Simulation summary

We ran PBEsol ΔSCF on r²SCAN+rVV10 geometries on an O atom (in a molecule with no bond to the surface; bonded to C) of intact adsorbed CF3COOH on SiO2 (amorphous, Si-CH3 coverage 4.1 nm⁻²) (coverage 0.69 per nm²) (remark: not checked against measurements; one small patch, and a learned potential made the glass) and found that its core-level O 1s binding-energy shift (relative to O bonded to C in gaseous CF3COOH) is -1.77 eV.
When the reaction RuOF4(g) + 1/2 CH3CH(CH3)OH(g) → Ru(s) + 3/2 CF2O(g) + 3/2 H2(g) + HF(g) is calculated with ωB97M(2) with measured sublimation enthalpies (remark: the same calculation in ωB97M-V missed its lab check), the reaction enthalpy at 298 K is -2.75 eV.
When the gas-phase ligand exchange NbH3Cp2 + Al(CH3)3 → NbH2(CH3)Cp2 + AlH(CH3)2 is calculated with ωB97M-V//ωB97X-D3(BJ), the Eckart tunneling factor at the highest transition state (100 °C) is 1.1, the Eckart tunneling factor at the highest transition state (200 °C) is 1, the Eckart tunneling factor at the highest transition state (300 °C) is 1 and the Eckart tunneling factor at the highest transition state (400 °C) is 1.
We ran optB88-vdW on rev-vdW-DF2 geometries on an ordered monolayer of the thiol C18H38S (R-SH → RS* + ½ H2, R = octadecyl) on bare (100)-oriented TiN surface (3.74 molecules per nm², 1 per cell) (remark: not checked against measurements; noisy by about 0.05 eV) and found that its work function of the uncoated surface is 3.21 eV.
We ran harmonic transition-state theory on r²SCAN+rVV10//rev-vdW-DF2 on the reaction Co(CH3CH(CH2)CH3)Cl* + H* → CoCl* + CH3CH(CH3)CH3* on Al/Co-terminated CoAl(110) (remark: the same calculation in rev-vdW-DF2 missed its lab check on barriers; the energy of spin polarization is rev-vdW-DF2's; the program warned about an electronic state; may be too high, as its change with spin is borrowed; the slab's lower magnetic state isn't used) and found that its log10 of the forward rate constant in s⁻¹ (200 °C, per site at unit coverages) is 1.0, its log10 of the forward rate constant in s⁻¹ (300 °C, per site at unit coverages) is 3.4, its log10 of the forward rate constant in s⁻¹ (400 °C, per site at unit coverages) is 5.0 and its log10 of the backward rate constant in s⁻¹ (300 °C, per site at unit coverages) is 3.9.
We ran rev-vdW-DF2 on an ordered monolayer of the thiol C12H23F3S (R-SH → RS* + H*, R = 12,12,12-trifluorododecyl, H* on a surface anion) on adsorbate-free anatase TiO2(101) (remark: this kind of calculation missed its lab check; at one density or more, protons moved, so the layer isn't quite the equation's product) and found that its packing density with the lowest energy per molecule (out of 2.58, 3.45 and 3.88) is 2.58 molecules/nm².
We ran DFT-r2SCAN on the (111) ESF in gallium antimonide GaSb in #216 and found that its expansion normal to the fault is 0.024 Å and its step in an electron's potential energy across the fault (going towards the cation face) is -0.017 eV.
When the gas-phase dissociative ionization e⁻ + MeCHO → HCO + CH3⁺ + 2 e⁻ (parent molecule: acetaldehyde) is calculated with PBE0-D3(BJ)//ωB97X-D3(BJ), the thermochemical threshold energy at 0 K is 13.55 eV.
When a regular Si-Si bond with added F near the interface of SiO2 on Si(001) (0.2 Å into the amorphous SiO2 from interface 2) is calculated with DFT-r2SCAN (remark: one site in one model; the passivant doesn't stay bonded at the defect; not checked against measurements), the binding energy (positive if bound) relative to a free F atom (charge 0 before and after) is 3.64 eV, the binding energy (positive if bound) relative to a free F atom (Fermi level at mid-gap of Si) is 3.76 eV and the binding energy (positive if bound) relative to a free F atom (Fermi level at the CBM of Si) is 4.14 eV.
When a cubic MgO (100) slab model (rock salt, Fm-3m, 8 cation layers, no substrate) (2×2 cell, with 2 × (O replaced by NH) on each face per 35 Å² cell) is calculated with r²SCAN+rVV10 (remark: not checked against measurements), the change from the bulk in the spacing between cation layers 1 and 2 (counted from the surface, mean of both faces) is -0.9 %, the change from the bulk in the spacing between cation layers 2 and 3 (counted from the surface, mean of both faces) is 0.3 %, the change from the bulk in the spacing between cation layers 3 and 4 (counted from the surface, mean of both faces) is -0.1 % and the change from the bulk in the spacing between cation layers 4 and 5 (counted from the surface, mean of both faces) is 0.0 %.
We ran PBEsol + defect scattering theory on the Al vacancy (V(Al)) in Al8Mo3 intermetallic in #12 (the 4i Al site whose nearest neighbor is Al at 2.68 Å, cell with β = 101°) (remark: not checked against measurements; only the initial slope, as a whole at.% may add far less; may not be converged with the cell's size) and found that its residual resistivity in the dilute limit (averaged over directions) is 1720 μΩ cm per at.%.
We ran DFT-r2SCAN on slip by 1/2[1-10] on the (111) plane in C in #227 (in the shuffle set, under 3% compressive strain along the plane's normal, counting the work against that constant stress) and found that its slip vector length is 2.517 Å.
When the O-O pair (O(i)–O(i)) in β-Si3N4 (charge -1, spin 1/2, about C1 symmetry, nucleus: Si with 4 N at 1.72 to 1.75 Å, 2.65 Å from the atom with the most spin) is calculated with r²SCAN on HSE06 geometries, the net spin on the atom (in its Voronoi cell) is 0.018 electrons.
We ran RPBE on r²SCAN+rVV10 geometries on free-standing pristine h-BN monolayer with one Rh adatom (remark: the same calculation in r2SCAN+rVV10 missed its lab check) and found that its binding energy (at its deepest site, against the free atom, positive if bound) is 0.59 eV and its energy relative to the free atom (at the transition state for passing through) is 4.60 eV.
We ran r²SCAN-D4//ωB97X-D3(BJ) on the gas-phase dissociative electron attachment e⁻ + AlMe2(Me-amd) → AlMe(Me-amd) + CH3⁻ (Me-amd: N,N'-dimethylacetamidinato) (remark: not checked against measurements) and found that its thermochemical threshold energy at 0 K is 3.48 eV.
When rock salt Zn0.67Mg0.33O with Be on 8.33% of the cation sites (stress-free, one quasi-random Zn28Mg16Be4O48 cell) is calculated with DFT-PBEsol (remark: not checked against measurements), the lattice constant a is 4.233 Å.
We ran RPBE//rev-vdW-DF2 on the reaction TiCpCl3* + H* → TiCl3* + CpH* on Si-terminated C49-TiSi2(021) (axes a < c < b) (remark: this method puts whole depositions too far uphill; the surface itself rearranges) and found that its reaction energy (each species adsorbed separately) is -0.02 eV.
When gaseous Si(NMe2)(OMe)2 (name: (dimethylamido)dimethoxosilicon) is calculated with ωB97M-V without VV10//ωB97X-D3(BJ), the dipole moment is 1.10 D.
When CH3F on hydroxylated monoclinic ZrO2(-111) with 4.5 bridging OH per nm² (coverage 0.75 per nm², intact) is calculated with rev-vdW-DF2//r²SCAN+rVV10 (remark: not checked against measurements), the adsorption energy (negative if bound) is -0.52 eV.
When F⁺ fragment ion production via e⁻ + CF2Br → CFBr + F⁺ + 2e⁻ in the gas phase is calculated with CCSD(T)//ωB97X-D3(BJ) (remark: not checked against measurements), the thermochemical threshold energy at 0 K is 21.26 eV.
When the lithium–thallium neutral-atom pair in isolation (lowest electronic state found, relative to the separate atoms) is calculated with scalar-relativistic r²SCAN (remark: not checked against measurements; lacks spin-orbit coupling, which matters here), the interaction energy (1.3 Å apart) is 12.35 eV, the interaction energy (1.4 Å apart) is 8.455 eV, the interaction energy (1.5 Å apart) is 5.774 eV, the interaction energy (1.6 Å apart) is 3.908 eV, the interaction energy (1.8 Å apart) is 1.701 eV and the interaction energy (2 Å apart) is 0.496 eV.
We ran HSE06 ΔSCF on a Si atom (bonded to 4 O at 1.61 to 1.63 Å; 1.2 Å into the amorphous SiO2 from the interface) in a stack of SiO2 on (001)-oriented Si0.5Ge0.5 strained to match the silicon lattice (remark: atoms' shifts narrowly missed their lab check; one small model of the interface; the alloy is an ordered stand-in; the frozen core made Si's shifts 12% too large in test molecules; includes this model's interface dipole) and found that its core-level Si 2p binding-energy shift (relative to the mean line inside the Si0.5Ge0.5) is 3.75 eV.
When an unsupported (110) film with a thickness of 1.11 nm, made of Pt in #225 (8 atomic layers, 300 K, current along [001]) is calculated with r²SCAN on rescaled PBEsol geometries (remark: not checked against measurements), the ballistic conductance per width is 22.3 G₀/nm, the ballistic conductance per cross-sectional area is 1.55 ×10¹⁵ S/m², the ratio to the bulk's ballistic conductance per area is 0.750 and the ratio to the bulk's conductivity (at the same constant relaxation time) is 0.551.
When the reaction OH* + EtOH → OEt* + H2O (EtOH = ethanol) on amorphous WO3 with an OH density of 4.1 nm⁻², as a model of native W oxide (1.46 nm² cell) is calculated with r²SCAN+rVV10 (remark: not checked against measurements; one patch of a glass that a learned potential made), the reaction energy (from the separated reactants to the separated products) is -0.17 eV.